Computed values

formula  space group  case  method  remark  ΔEf [eV]
SrSi2-type barium disilicide  -  neutral N_i center, 24-site supercell, μ_Si at the Si-rich limit  PET-OMat-S (machine-learned potential)  -  -0.8
HgSb2  P-3m1  neutral O_i center, 27-site supercell, μ_Sb at the Sb-rich limit  MACE-MPA-0 (machine-learned potential)  -  -1.3
Ca4HfNb3N8  R-3m  neutral Nb-on-Ca antisite (site 1 of 2), 32-atom cell, from the pure elements  HSE  doubtful: it includes the strain energy of another functional's geometry  1.2
Nb3TaAsP3  Cm  neutral As_Nb center (site 1 of 6), 32 atoms per supercell, pure elements as reference  r²SCAN  -  4.8
Ti4TaC5  I4/m  neutral V_Ti center, 30 atoms per supercell, pure elements as reference  BEEF-vdW  doubtful: it includes the strain energy of another functional's geometry  7.7
RhMnAs  P6_3mc  neutral Mn_Rh center, 36 atoms per supercell, pure elements as reference  r²SCAN  -  1.2
ordered Hf0.5Ti0.5Cr2  F-43m  neutral Cr_Ti center, 24 atoms per supercell, pure elements as reference  GGA-PBEsol  -  1.3
Sn2V5Ti  P-4m2  neutral v_Ti center, 32 atoms per supercell, pure elements as reference  GGA-PBEsol  -  2.2
titanium aluminide (TiAl)  P3m1  neutral Al_Ti center (site 5 of 5), 40-site supercell, μ_Al at the Al-rich limit  HSE  doubtful: it includes the strain energy of another functional's geometry  -0.1
Ga5AlP2As4  P3m1  neutral Ga vacancy (site 2 of 5), 36-atom cell, from the pure elements  GGA-PBEsol  doubtful  4.0
CoNi2Cu3Al6  Cmmm  neutral Ni-on-Cu antisite (next to 8 Al, 3 Cu and 3 Ni), 24-atom cell, from the pure elements  MS-PBEl  doubtful: it includes the strain energy of another functional's geometry  -0.9
Zn3Cd4SeTe6  R3m  neutral V_Cd center (site 1 of 4), 42 atoms per supercell, pure elements as reference  HSE  doubtful: it includes the strain energy of another functional's geometry  3.2
Ti12ZnGa3  P4/mmm  neutral Zn-on-Ti antisite (site 2 of 5), 32-atom cell, from the pure elements  HSE  doubtful: it includes the strain energy of another functional's geometry  -0.2
Pb2AuI7  P-1  neutral Pb vacancy, 30-atom cell, from the pure elements  HSE  doubtful: it includes the strain energy of another functional's geometry  3.0
ZnCuF5  C2/c  neutral V_Zn center, 28 atoms per supercell, pure elements as reference  r2SCAN+D4  not the ground state; doubtful: it includes the strain energy of another functional's geometry  8.8
In2GaAl4P7  Imm2  neutral In vacancy, 28-atom cell, from the pure elements  vdW-DF-C09  doubtful: it includes the strain energy of another functional's geometry  3.9
Au2SrBa4O8  I4/mmm  neutral H_i center, 60 atoms per supercell, pure elements as reference  GGA-PBEsol  -  1.4
Al2CuPd  P4/mmm  neutral V_Pd center, 32 atoms per supercell, pure elements as reference  r2SCAN+rVV10  -  1.9
Sr2YRh4Sb3  P-4m2  neutral Sb interstitial, 30-atom cell, from the pure elements  r²SCAN  -  1.1
GaMgCa6  I4/mmm  neutral V_Mg center, 32 atoms per supercell, pure elements as reference  r²SCAN  -  0.3
La3Ga3Ge  Imm2  neutral Ga vacancy (next to 2 Ga), 35-atom cell, from the pure elements  r²SCAN  -  2.4
α-yttrium pyrosilicate  -  neutral V_O center (site 10 of 14), 44 atoms per supercell, pure elements as reference  mBEEF  -  6.4
Ga3Al4P7  R3  neutral Al vacancy (site 1 of 2), 28-atom cell, from the pure elements  PBEsol+D3(BJ)  doubtful: it includes the strain energy of another functional's geometry  5.3
CoTiGe2  P4/nmm  neutral V_Ti center, 32 atoms per supercell, pure elements as reference  GGA-PBEsol  -  2.9
SnZnSc2N4  Pm  neutral V_Sn center, 32 atoms per supercell, pure elements as reference  r²SCAN  doubtful  7.0
Sn3In4Au4Sb  P1  neutral Sb_In center (next to 4 Au, 3 In and 3 Sn), 36 atoms per supercell, pure elements as reference  SevenNet-0 (machine-learned potential)  -  0.4
Zn3Pt2Sr  P6/mmm  neutral O_i center, 36 atoms per supercell, pure elements as reference  HSE  doubtful: it includes the strain energy of another functional's geometry  -2.7
In2Ga2P3As  Amm2  neutral O interstitial, 32-atom cell, from the pure elements  GGA-PBEsol  -  -1.5
Cs2SiH6  Fm-3m  neutral V_Cs center, 36 atoms per supercell, pure elements as reference  MACE-MPA-0 (machine-learned potential)  -  2.1
Pb6SSe2Te3  P1  neutral F_i center, 24 atoms per supercell, pure elements as reference  GGA-PBEsol  -  -2.1
Cd5Zn2Te7  R3m  neutral Te interstitial, 42-atom cell, from the pure elements  PET-OMat-S+D3(BJ) (machine-learned potential)  -  1.4
TaLaN2O  Pmc2_1  neutral V_N center (4-fold site), 40 atoms per supercell, pure elements as reference  optB86b-vdW  doubtful: it includes the strain energy of another functional's geometry  3.0